First-principles data

According to r2SCAN+D3(BJ)-ATM, H substituting for O (2-fold site) in Rb3NaW2O8 [P-3m1] (1 in 16) has a net spin moment of the cell of 1 μB and a largest spin moment on one atom of 0.262 μB. At the HSE06 level, a C_N center in Fe7InN2 [Fm-3m] (substituted fraction x = 1/8) shows a net spin moment of the cell of 75.58 μB and a largest spin moment on one atom of 3.195 μB. At the r2SCAN+D3(BJ)-ATM level, a V_Na[0] center in RbNaMg2P2 [P4mm] (supercell of 24 atoms) (remark: doubtful: the moment doesn't fit the electron count, so bands are partly filled on this k-mesh) shows a net spin moment of the cell of 0.823 μB and a largest spin moment on one atom of 0.102 μB. According to AM05+U, a V_Mn[0] center in MnO (manganous oxide) [R-3m] (28-atom supercell at -3.6% (0001) epitaxial strain) has a net spin moment of the cell of 3 μB and a largest spin moment on one atom of 4.591 μB. At the vdW-DF level, a V_Br[0] center (site 3 of 3) in ordered K0.4Li0.6Br [C2/m] (supercell of 30 atoms) (remark: doubtful: the cell's symmetry or starting geometry may have kept it from a lower structure) shows a net spin moment of the cell of 0.924 μB and a largest spin moment on one atom of 0.130 μB. According to r²SCAN, Ga-site vanadium in chalcopyrite copper gallium ditelluride (substituted fraction x = 1/10) has a net spin moment of the cell of 2 μB and a largest spin moment on one atom of 2.166 μB. At the PBEsol level, Sb substituting for S in Li2PbSnS2Se2 [C2] (1 in 8) shows a net spin moment of the cell of 1 μB and a largest spin moment on one atom of 0.315 μB. At the r2SCAN+rVV10 level, a Sn_Ga center in GaAl2BN4 [I-4] (substituted fraction x = 1/5) (remark: doubtful: the moment doesn't fit the electron count, so bands are partly filled on this k-mesh) shows a net spin moment of the cell of 0.556 μB and a largest spin moment on one atom of 0.045 μB. According to r²SCAN, a Mo_Re center in NiRe2O8 (nickel(II) perrhenate) [P-3m1] (substituted fraction x = 1/6) has a net spin moment of the cell of 7 μB and a largest spin moment on one atom of 1.813 μB. According to PBEsol+U, a Ti_Bi center in mullite-type Bi2Al4O9 (substituted fraction x = 1/4) has a net spin moment of the cell of 1 μB and a largest spin moment on one atom of 0.873 μB. At the PBEsol level, a Ti_Nb center in Ba2LaNbO6 [R-3] (substituted fraction x = 1/4) shows a net spin moment of the cell of 0.999 μB and a largest spin moment on one atom of 0.114 μB. According to vdW-DF2, a W_Pb center in galena (lead monosulfide) (substituted fraction x = 1/16) (remark: doubtful: the moment doesn't fit the electron count, so bands are partly filled on this k-mesh) has a net spin moment of the cell of 3.211 μB and a largest spin moment on one atom of 2.068 μB. According to r2SCAN+D3(BJ)-ATM, a neutral Fr vacancy in Fr2PdBr6 [Fm-3m] (36-atom cell) (remark: doubtful) has a net spin moment of the cell of 0.000 μB and a largest spin moment on one atom of 0.000 μB. According to TM, a V_Si[0] center in Co3Si [Pm-3m] (supercell of 32 atoms) (remark: doubtful) has a net spin moment of the cell of 29.55 μB. According to PBEsol, a V_B[0] center (site 2 of 2) in huntite-type YbAl3B4O12 (supercell of 40 atoms) (remark: 4f levels left out; 4f moments left out) has a net spin moment of the cell of 3 μB and a largest spin moment on one atom of 0.707 μB. At the vdW-DF2 level, a Ba_K center in RbKZnGe [Amm2] (substituted fraction x = 1/8) (remark: doubtful) shows a net spin moment of the cell of 0.000 μB and a largest spin moment on one atom of 0.000 μB. At the r²SCAN level, F substituting for O (site 3 of 3) in α-BaZrP2O8 [C2/m] (1 in 24) shows a net spin moment of the cell of 1 μB and a largest spin moment on one atom of 0.438 μB. According to PBEsol, a V_Cd[0] center in a sheet of CdI2 (cadmium diiodide) (supercell of 36 atoms) (remark: doubtful: the moment doesn't fit the electron count, so bands are partly filled on this k-mesh) has a net spin moment of the cell of 1.75 μB and a largest spin moment on one atom of 0.129 μB. At the PBEsol level, an Ar_i[0] center in Nb6Mn3O11 [P-3m1] (supercell of 40 atoms) (remark: not the ground state; doubtful: the moment doesn't fit the electron count, so bands are partly filled on this k-mesh) shows a net spin moment of the cell of 29.65 μB and a largest spin moment on one atom of 4.284 μB. At the PBEsol level, a neutral Ag interstitial in KAgRuF6 [P312] (27-atom cell) shows a net spin moment of the cell of 5 μB and a largest spin moment on one atom of 1.071 μB. At the WC level, Y substituting for Ag in AgBC4N4 [P-43m] (1 in 4) shows a net spin moment of the cell of 2 μB and a largest spin moment on one atom of 0.408 μB. At the r2SCAN+rVV10 level, a Co_Fe[0] center in Fe2Co3Ge [P-3m1] (supercell of 36 atoms) shows a net spin moment of the cell of 62.98 μB and a largest spin moment on one atom of 3.129 μB. At the r2SCAN+rVV10 level, a Mn_Ag center (2-fold site) in AgSbS2 (silver antimony disulfide) [P-1] (substituted fraction x = 1/8) shows a net spin moment of the cell of 4 μB and a largest spin moment on one atom of 4.232 μB. According to LDA, an In_Zn center in Mg2ZnO3 [P4_2/mmc] (substituted fraction x = 1/4) (remark: doubtful) has a net spin moment of the cell of 0.000 μB and a largest spin moment on one atom of 0.000 μB.